Li3Cl2I in I4/mmm, (110) slab, 8.2 Å thick; r2SCAN (remark: doubtful); E_vac − E_CBM 1.07 eV
antifluorite Mg2Ge in Fm-3m, (311) surface, 17.3 Å film; HSEsol; calculated Eg (direct) 0.346 eV; vs lab value: bulk Mg2Ge (Fm-3m): smallest direct gap 1.64 eV